1. MgS (P42/mnm, no. 136): r2SCAN meta-GGA net moment 0.0 μB per atom
2. Hf2Ni2AlAs (I-42d): r2SCAN meta-GGA shear modulus 85 GPa, Young's modulus 214 GPa
3. Pt2Al2GeO5(OH) (P3m1, no. 156): r²SCAN+D4 theoretical band gap 0.0 eV
4. gillespite (BaFeSi4O10): r²SCAN+U energy of formation -3.0 eV per atom
5. Al5SiP4 (R3m, no. 160): r2SCAN meta-GGA energy of formation -0.5 eV per atom
6. InGaAsTe (R3m): r2SCAN meta-GGA net moment 0.0 μB per atom
7. ordered W0.52Mo0.48Se0.96S1.04 (P-6, no. 174): HSE06+D3 net moment 0.0 μB per atom
8. Sb2TeSe2 (Pnma, no. 62), temperature: 600, bands: hse06, carriers: electrons, doping: 19: phonons at Γ and the response to a field (r²SCAN+rVV10) static permittivity, as AMSET was given it 79.0, polar phonon's effective energy 16 meV